Simulation summary

HSE06 with spin–orbit coupling gives n-type conduction in CaBaSiS4 (P21/m) a (PF/τ)_max (300 K) of 4.1 ×10¹⁰ W/(m K² s), a (PF/τ)_max (600 K) of 12 ×10¹⁰ W/(m K² s) and a (PF/τ)_max (900 K) of 22 ×10¹⁰ W/(m K² s).
HSE06 predicts that p-type conduction in ZnErAsO (P4/nmm) has a (PF/τ)_max (300 K) of 40 ×10¹⁰ W/(m K² s), a (PF/τ)_max (600 K) of 87 ×10¹⁰ W/(m K² s) and a (PF/τ)_max (900 K) of 120 ×10¹⁰ W/(m K² s).
r2SCAN with spin–orbit coupling gives p-type conduction in InHg2AgS4 (Cm) (remark: The undoped crystal's own electrons and holes change the coefficient by 10 μV/K or more up to 10¹⁹ per cm³ at 300 K, up to 10²⁰ at 600 K and up to 10²⁰ at 900 K, and the second set's often at heavier doping and lower temperature too. Those values, of which some even have their sign reversed, hang on the gap, and on giving electrons and holes the same relaxation time. r2SCAN usually makes a gap too narrow. HSE06 gives these bands a gap of 0.68 eV) a (PF/τ)_max (300 K) of 7.4 ×10¹⁰ W/(m K² s), a (PF/τ)_max (600 K) of 18 ×10¹⁰ W/(m K² s) and a (PF/τ)_max (900 K) of 27 ×10¹⁰ W/(m K² s).
r2SCAN with spin–orbit coupling predicts that n-type conduction in double perovskite CaBa2TeO6 has a peak thermoelectric power factor per relaxation time at 600 K for a thermopower magnitude of 100 μV/K or more of 7.5 ×10¹⁰ W/(m K² s) and a peak thermoelectric power factor per relaxation time at 900 K for a thermopower magnitude of 100 μV/K or more of 15 ×10¹⁰ W/(m K² s).
r2SCAN with spin–orbit coupling gives p-type conduction in GaBe2CuSe4 (I-42m) a (PF/τ)_max (300 K) of 13 ×10¹⁰ W/(m K² s), a (PF/τ)_max (600 K) of 41 ×10¹⁰ W/(m K² s) and a (PF/τ)_max (900 K) of 63 ×10¹⁰ W/(m K² s).
r2SCAN with spin–orbit coupling gives p-type conduction in Sr2SeS (P4/mmm) a peak thermoelectric power factor per relaxation time at 600 K for a thermopower magnitude of 100 μV/K or more of 23 ×10¹⁰ W/(m K² s).
HSE06 with spin–orbit coupling gives electrons in Al2Si2O7 (C2/c) a (PF/τ)_max (300 K) of 2.8 ×10¹⁰ W/(m K² s), a (PF/τ)_max (600 K) of 7.6 ×10¹⁰ W/(m K² s) and a (PF/τ)_max (900 K) of 14 ×10¹⁰ W/(m K² s).
r2SCAN with spin–orbit coupling gives n-type conduction in PbSe2 (Pa-3) (remark: The undoped crystal's own electrons and holes change the coefficient by 10 μV/K or more up to 10¹⁹ per cm³ at 600 K and up to 10²⁰ at 900 K, and the second set's often at heavier doping and lower temperature too. Those values, of which some even have their sign reversed, hang on the gap, and on giving electrons and holes the same relaxation time. r2SCAN usually makes a gap too narrow. HSE06 gives these bands a gap of 0.32 eV) a (PF/τ)_max (300 K) of 26 ×10¹⁰ W/(m K² s), a (PF/τ)_max (600 K) of 39 ×10¹⁰ W/(m K² s) and a (PF/τ)_max (900 K) of 43 ×10¹⁰ W/(m K² s).
r2SCAN with spin–orbit coupling gives p-type conduction in zircon-type HfSiO4 a (PF/τ)_max (300 K) of 9.3 ×10¹⁰ W/(m K² s), a (PF/τ)_max (600 K) of 33 ×10¹⁰ W/(m K² s) and a (PF/τ)_max (900 K) of 54 ×10¹⁰ W/(m K² s).
r2SCAN with spin–orbit coupling gives holes in B20 RhSi (P213) (remark: The undoped crystal's own electrons and holes change the coefficient by 10 μV/K or more up to 10²¹ per cm³ at 300 K, up to 10²¹ at 600 K and up to 10²¹ at 900 K, and the second set's often at heavier doping and lower temperature too. Those values hang on the overlap, and on giving electrons and holes the same relaxation time. HSE06 gives these bands no gap) a (PF/τ)_max (300 K) of 6.9 ×10¹⁰ W/(m K² s), a (PF/τ)_max (600 K) of 19 ×10¹⁰ W/(m K² s) and a (PF/τ)_max (900 K) of 25 ×10¹⁰ W/(m K² s).
r2SCAN with spin–orbit coupling predicts that n-type conduction in Zn3HgS4 (P-43m) has a (PF/τ)_max (300 K) of 1.6 ×10¹⁰ W/(m K² s), a (PF/τ)_max (600 K) of 4.4 ×10¹⁰ W/(m K² s) and a (PF/τ)_max (900 K) of 7.9 ×10¹⁰ W/(m K² s).
HSE06 with spin–orbit coupling predicts that p-type conduction in GaMg2Li (Fm-3m) has a (PF/τ)_max (300 K) of 0.15 ×10¹⁰ W/(m K² s), a (PF/τ)_max (600 K) of 0.61 ×10¹⁰ W/(m K² s) and a (PF/τ)_max (900 K) of 1.6 ×10¹⁰ W/(m K² s).
r2SCAN with spin–orbit coupling gives n-type conduction in HfBa2O4 (Pbam) a (PF/τ)_max (300 K) of 3.9 ×10¹⁰ W/(m K² s), a (PF/τ)_max (600 K) of 11 ×10¹⁰ W/(m K² s) and a (PF/τ)_max (900 K) of 20 ×10¹⁰ W/(m K² s).
HSE06 with spin–orbit coupling predicts that n-type conduction in MgSb2Se4 (C2/m) has a (PF/τ)_max (300 K) of 4.8 ×10¹⁰ W/(m K² s), a (PF/τ)_max (600 K) of 14 ×10¹⁰ W/(m K² s) and a (PF/τ)_max (900 K) of 26 ×10¹⁰ W/(m K² s).
r2SCAN with spin–orbit coupling gives electrons in Cu2HgSiTe2Se2 (C2) (remark: The undoped crystal's own electrons and holes change the coefficient by 10 μV/K or more up to 10¹⁸ per cm³ at 600 K and up to 10¹⁹ at 900 K, and the second set's often at heavier doping and lower temperature too. Those values hang on the gap, and on giving electrons and holes the same relaxation time. r2SCAN usually makes a gap too narrow. HSE06 gives these bands a gap of 0.76 eV) a (PF/τ)_max (300 K) of 4.2 ×10¹⁰ W/(m K² s), a (PF/τ)_max (600 K) of 14 ×10¹⁰ W/(m K² s) and a (PF/τ)_max (900 K) of 26 ×10¹⁰ W/(m K² s).
HSE06 with spin–orbit coupling predicts that n-type conduction in AsSe2 (C2/m) has a (PF/τ)_max (300 K) of 19 ×10¹⁰ W/(m K² s), a (PF/τ)_max (600 K) of 45 ×10¹⁰ W/(m K² s) and a (PF/τ)_max (900 K) of 67 ×10¹⁰ W/(m K² s).